formula; case; method; remark; maximum ALD window temperature in a 50–400 °C scan [°C]
thermal atomic layer deposition of Ir on Ir(100) using Ir(CH₂CHCH₂)(CO)₃, O₂ and H₂, pulsed in that order; doses: 10 Pa for 2 s then 100 Pa for 10 s then 100 Pa for 10 s, with 5 s purges; a mean-field microkinetic model on r2SCAN+rVV10//rev-vdW-DF2 (worse than guessing on published processes); "this model missed its lab check; the precursor already loosens a ligand as it lands; the model has no sink for the precursor's carbon, so any that stays limits growth; no sign that the precursor is stable"; 300